## Zr₂TaGe₂(100) surface (P4/mbm), 10.4 Å thick film
HISS results
D(E) averaged from about 0.2 eV below to about 0.2 eV above EF: 0.527 states/eV per atom

## BaPtAuBiSb(100) surface (P2₁/m), 9.8 Å thick film
MVS results
work function: 3.78 eV

## WPd₃Cu₂ (P4/mmm)
PBEsol+DMFT results
long-time d-shell moment in the paramagnet (maximum over sites): 0.015 μ_B
largest equal-time local magnetic moment of any d shell: 0.750 μ_B
m*/m_band: 1.011

## LaScZn₈Ga₄ (C2/m)
HSE06 results
average volume per atom: 17.6 Å^3/atom